Computed values

TASK predicts that an O vacancy near the interface of monoclinic HfO2(001) on amorphous SiO2 (2.5 Å into the monoclinic HfO2 from interface 1) (remark: one site in one model; the same calculation in HSE06 missed its lab check) has an E(+2/0) − Ev, m-HfO2 of 3.35 eV, an E(0/-1) − Ev, m-HfO2 of 4.77 eV and an E(-1/-2) − Ev, m-HfO2 of 5.16 eV.